First-principles data

When orthorhombic Li2GeSeS2 [Cmc2_1] is calculated with r2SCAN+rVV10, the enthalpy of formation is -1.0 eV per atom.